transition-state theory on HSE06-D3(BJ)//r2SCAN+rVV10 predicts that the etch step (*O)2(*SiH)SiH + HCl(g) → (*O)2SiHCl + *SiH2 (HCl breaking the Si-Si dimer bond; O inserted in two of its back bonds) on Si(100)-(2×1):H with one H on each dimer atom (1.18 nm^2 surface supercell) (remark: r2SCAN+rVV10 missed its lab check on barriers) has a log10 of the rate of crossing the barrier in s⁻¹ (from the gas at 1 Torr, per free site, 25 °C) of -16.1, a log10 of the rate of crossing the barrier in s⁻¹ (from the gas at 1 Torr, per free site, 250 °C) of -7.9, a log10 of the rate of crossing the barrier in s⁻¹ (from the gas at 1 Torr, per free site, 600 °C) of -3.4 and a log10 of the rate constant of crossing the barrier in s⁻¹ (from the adsorbed state, 25 °C) of -9.5.
transition-state theory on r2SCAN+rVV10 gives the etch step (*O)2SiF(OH) + HCl(g) → (*O)SiClF(OH) + *OH (HCl breaking the Si-O back bond) on a-SiO2, surface OH number density = 4.1 per nm² (initial bond lengths at one Si site: Si–F 1.59 Å, Si–O 1.59, 1.61, 1.63 Å, cell area 1.45 nm²) (remark: this method missed its lab check on barriers; one patch of a glass that a learned potential made; one site of one small amorphous model; the reference surface relaxed to a lower form; the surface is metastable, as it has a lower form) a log10 of the rate of crossing the barrier in s⁻¹ (from the gas at 1 Torr, per free site, 25 °C) of -13.3, a log10 of the rate of crossing the barrier in s⁻¹ (from the gas at 1 Torr, per free site, 250 °C) of -6.7, a log10 of the rate of crossing the barrier in s⁻¹ (from the gas at 1 Torr, per free site, 600 °C) of -3.1, a log10 of the rate constant of crossing the barrier in s⁻¹ (from the adsorbed state, 25 °C) of -11.2, a log10 of the rate constant of crossing the barrier in s⁻¹ (from the adsorbed state, 250 °C) of -1.2 and a log10 of the rate constant of crossing the barrier in s⁻¹ (from the adsorbed state, 600 °C) of 4.1.